Computed values

| formula | symmetry | system | method | remark | result |
|---|---|---|---|---|---|
| Mg-doped AlAs (F-43m, 3.4×10²⁰ cm⁻³, 1.56% of Al sites substituted) | - | periodic dopants in charge state q = 0, undoped lattice parameters from r2SCAN, w/o SOC | TASK on r²SCAN geometries | not checked against measurements | band velocity at the Fermi surface normalized to the undoped band's (corrected for the dopant array's band folding) 0.90; spectral weight retained by the unfolded band at E_F 83 %; Mg band character at E_F 0.8 %; projected weight of the undoped band on the atom to be replaced, at the Fermi surface 0.2 % |
| (Ga_Mg)_1(Li_Mg)_1 in rock-salt MgO, 16-f.u. cell | - | lowest-energy configuration found, zero stress, space group I4/mmm, pseudocubic axes with a ≤ b ≤ c | DFT-PBEsol | the same calculation in r2SCAN+rVV10 missed its lab check | frequency of the soft mode polarized along a 357 cm^-1; b-axis soft-mode frequency 357 cm^-1; soft-mode wavenumber along c 355 cm^-1; fraction of the a-axis ionic permittivity due to the soft mode 0.18; ratio of the soft-mode dielectric strength to the ionic permittivity along b 0.18; fraction of the c-axis ionic permittivity due to the soft mode 0.26 |
| ZrC | Fm-3m | Cd solute, chemical potentials bounded by the elemental phases or spontaneous vacancy formation, competing compounds not considered | PBEsol on r²SCAN geometries | not checked against measurements | equilibrium E_a for interstitial diffusion from the ground-state site, Zr-rich 6.98 eV; equilibrium E_a for interstitial diffusion from the ground-state site, C-rich 6.01 eV |
| Ge(100)-(2×1), with one H on each dimer atom | - | reaction Ge-H* + AlMe3 → Ge-Me* + AlHMe2 (ligand's swap with surface hydrogen), 1.28 nm² cell | HSE06-D3(BJ)//r²SCAN+rVV10 | not checked against measurements | activation energy from the adsorbed state 1.04 eV; ΔE‡ measured from the infinitely separated reactants 0.33 eV; backward barrier from the adsorbed products 0.96 eV; effective energy barrier including the desorption step (largest climb from any state to any later state) 1.04 eV |
| amorphous indium gallium zinc oxide with an atomic ratio of In:Ga:Zn = 1:2:1 | - | O atom (bonded to 1 In, 2 Ga and 1 Zn at 1.84 to 2.33 Å), quenched sample no. 8, free of defects | DFT (r2SCAN) | such values missed their lab check; a learned potential made the glass | ¹⁷O quadrupole coupling C_Q (eQV_zz/h) -3.51 MHz; asymmetry parameter η of the electric field gradient tensor 0.85 |
| the reaction Si3H8* → SiH3SiHSiH3* + H* on Si-terminated IrSi(011) (axes b < a < c) precovered with 2.5 CH2CHCH2 per nm² | - | 1.57 nm² cell | rev-vdW-DF2 | this method missed its lab check on clean surfaces' barriers; the layer rearranges into a higher form than its reference, and a lower one may exist; an adsorbate has partly split | reverse barrier height, E_b,rev, from products at infinite separation on the surface 2.27 eV |
| amorphous In-Zn-O with In:Zn = 1:3 | - | O atom (bonded to 1 In and 3 Zn; 3.37 Å from the defect) at an O vacancy (charge 0; the missing O was bonded to 1 In and 3 Zn; nearest metals Zn at 1.5 Å, Zn at 1.5 Å, In at 2.1 Å, Zn at 2.5 Å and Zn at 3.0 Å) | LAK on r²SCAN geometries | such values missed their lab check; a learned potential made the glass; it may ionize in a larger cell | ¹⁷O quadrupole coupling C_Q (eQV_zz/h) -1.31 MHz |
| pristine rhodium (111) substrate | - | C atom (in CO; bonded to O, and to 3 Rh of the surface) of reacted Cr(CO)6 (split into C4CrO4 (on Rh) and 2 × CO (on Rh)), surface coverage 1.01 nm⁻² | r²SCAN ΔSCF on r²SCAN+rVV10 geometries | not checked against measurements; other products may be lower | C 1s BE shift (adsorbate-free surface WF added, ref. C bound to O and Cr in Cr(CO)6 gas) -3.19 eV; initial-state part of the C 1s shift (relative to C bonded to O and Cr in gaseous Cr(CO)6, after adding the adsorbate-free surface's work function) -0.33 eV; final-state (screening) part of the C 1s shift (relative to C bonded to O and Cr in gaseous Cr(CO)6, after adding the adsorbate-free surface's work function) -2.86 eV |
| a single Si adatom on Nb(110) | - | - | DFT-PBEsol | the same calculation in r2SCAN+rVV10 missed its lab check on barriers | E_a for hopping along the fast-diffusion direction 0.543 eV |
| Si | - | substitutional S (SSi), uncharged defects, concentration 1×10^20 cm^-3 | r²SCAN + T-matrix and Boltzmann transport | this method missed its lab check; rough, as its electronic state depends on the k-points; sensitive to a small gap between the defect's levels | average phonon-defect relaxation rate 1/τ at 1 THz, mass mismatch only 0.00053 ns⁻¹; average phonon-defect relaxation rate 1/τ at 1.5 THz, mass mismatch only 0.0029 ns⁻¹; average phonon-defect relaxation rate 1/τ at 2 THz, mass mismatch only 0.010 ns⁻¹; average phonon-defect relaxation rate 1/τ at 3 THz, mass mismatch only 0.088 ns⁻¹; average phonon-defect relaxation rate 1/τ at 4 THz, mass mismatch only 0.63 ns⁻¹; average phonon-defect relaxation rate 1/τ at 6 THz, mass mismatch only 1.0 ns⁻¹ |
| perovskite PbTiO3 | - | (110) film at -2% biaxial strain, space group Pm | r²SCAN+rVV10 | not checked against measurements | average bond length at the Pb sites 2.668 Å; length of the shortest bond to any lead atom 2.486 Å; effective coordination number (ECoN) of Pb 9.1; maximum displacement of lead atoms from their ideal sites 0.40 Å; average bond length at the Ti sites 1.926 Å; length of the shortest bond to any titanium atom 1.789 Å |
| [WOF3(H2O)2]/[WF3(OH)2(H2O)]⁻ half-cell couple (aq) | - | - | r²SCAN-D4/SMD//B3LYP-D4 with no outer waters and a literature proton hydration energy | the same calculation in ωB97M-V/SMD missed its lab check; the method's mean absolute error on like measurements is 0.26 V; a species may have a lower form | standard reduction potential vs. SHE -1.24 V |
| Ta3B4 | Immm | (111)-oriented single crystal, current in the (111) plane at 90° to [1-10], completely diffuse boundary scattering at the surfaces | r²SCAN + a Boltzmann size-effect model | not checked against measurements; its bulk resistivity comes from a calculation that missed its lab check | 295 K resistivity of a 5 nm-thick film 22.6 μΩ-cm; 295 K resistivity of a 10 nm-thick film 17.1 μΩ-cm; 295 K resistivity of a 20 nm-thick film 14.1 μΩ-cm |
| zircon-type HfSiO4 | - | Hf-site W (WHf) | DFT (r2SCAN) | - | net atomic charge of W from Bader analysis, defect charge state +2 3.22 e; net atomic charge of W from Bader analysis, defect charge state +1 2.92 e; net atomic charge of W from Bader analysis, defect charge state 0 2.54 e; net atomic charge of W from Bader analysis, defect charge state -1 2.08 e |
| monoclinic (P21/c) HfO2 with Lu on 6.25% of the cation sites and compensating vacancies on 1.56% of the O sites | - | clamped to the polar phase's (111) plane at 0% biaxial strain, in its own lowest orientation, one quasi-random Hf30Lu2O63 cell | r²SCAN+rVV10 | the monoclinic phase is strongly distorted | Lu effective coordination number 5.9; d_mean(Lu), bond length 2.199 Å; Hf effective coordination number 6.2; d_mean(Hf), bond length 2.114 Å; O effective coordination number 3.2; d_mean(O), bond length 2.121 Å |
| amorphous Ga-Zn-O with Ga:Zn = 1:5 | - | O atom (bonded to 1 Ga and 2 Zn; 3.77 Å from the defect) at interstitial H (charge -1; as a hydroxyl; nearest metals Zn at 2.2 Å, Zn at 2.4 Å, Zn at 2.4 Å, Zn at 2.4 Å and Zn at 2.8 Å) | LAK on r²SCAN geometries | such values missed their lab check; a learned potential made the glass; it may ionize in a larger cell; metals trap two of the electrons, and in HSE06 such forms are almost never as stable as charge +1; includes a lasting rearrangement of the glass | ¹⁷O quadrupole coupling C_Q (eQV_zz/h) 5.16 MHz |